First-principles data

[PBE0] orthorhombic SiGe (#40), -0.8% uniaxial strain along [100]: calculated smallest direct gap = 1.656 eV
[GGA-PBE] hexagonal Ir₂Ni₂GeSi (#187): volume = 12.8 Å³ per atom